{"compound": "AlNbO4 (aluminum niobium oxide)", "space_group": "P2/c", "system": "-1% (100) biaxial strain", "measured": "unstrained AlNbO4 (C2/m): static permittivity 12 (ceramic, at microwave frequency)", "method": "DFT-r2SCAN", "ε_s": 21.0}
{"compound": "intermetallic Co3Pt3Ni2", "space_group": "Fmmm", "method": "DFT-PBEsol", "formation energy [eV atom⁻¹]": -0.05}
{"compound": "intermetallic Ti2Pt3", "space_group": "C2/m", "method": "r2SCAN+D3(BJ)", "DOS near E_F (about ±0.2 eV) [states/eV per atom]": 0.802, "free-carrier plasma energy averaged over all directions [eV]": 3.172, "direction-averaged resistivity scaling figure of merit (ρ_0λ) [10⁻¹⁶ Ω m²]": 13.76}
{"compound": "InGa2AlSb2As2", "space_group": "Cm", "method": "DFT-r2SCAN", "directional harmonic mean hole mass ⟨1/m_h*⟩⁻¹ [m_e]": 0.098}
{"compound": "intermetallic Ir5Ni", "space_group": "P4/mmm", "system": "+2% (110) biaxial strain", "method": "SevenNet-0 (machine-learned potential)", "strain energy per atom [meV/atom]": 6.667, "mean biaxial stress (tension positive) [GPa]": 3.684}
{"compound": "AlScGe2O7", "space_group": "C2", "method": "DFT-HSE06", "computed VBM–CBM gap [eV]": 5.90}
{"compound": "InGaAl2Sb4 (indium gallium aluminum antimonide)", "space_group": "P-4m2", "method": "DFT-PBEsol", "single-crystal elastic constant C13 [GPa]": 38.51, "single-crystal elastic constant C33 [GPa]": 74.39, "single-crystal elastic constant C44 [GPa]": 34.37, "isotropic Poisson ratio (VRH)": 0.274, "calculated Vickers hardness (empirical relation) [GPa]": 4.098, "polycrystalline longitudinal sound velocity [km s⁻¹]": 4.179}
{"compound": "TbAgTe2 (terbium silver telluride)", "space_group": "P-421m", "system": "under 1 GPa", "method": "DFT-PBEsol", "largest on-site spin moment [Bohr magnetons]": 5.803}
{"compound": "Zn4InGaO7", "space_group": "P63/mmc", "method": "DFT-HSE06", "computed minimum vertical band gap [eV]": 2.780}
{"compound": "intermetallic Mn2VAl3", "space_group": "P4/mmm", "method": "MACE-MPA-0 (machine-learned potential)", "polycrystalline shear modulus in the Voigt-Reuss-Hill approximation [GPa]": 68.90, "VRH Young's modulus [GPa]": 178.0, "single-crystal elastic constant C11 [GPa]": 241.0, "single-crystal elastic constant C12 [GPa]": 53.32, "single-crystal elastic constant C13 [GPa]": 123.6, "single-crystal elastic constant C33 [GPa]": 203.4}
{"compound": "ZrRuAg2", "space_group": "I4/mmm", "method": "DFT-HSE06", "DOS near E_F (about ±0.2 eV) [states/eV per atom]": 0.316, "mean Fermi velocity ⟨v_F⟩ [10⁵ m/s]": 4.777}
{"compound": "intermetallic VFe4", "space_group": "I4/mmm", "method": "PET-OMat-S (machine-learned potential)", "min. optical phonon freq. at Γ (imag. as negative) [cm^-1]": 148.8}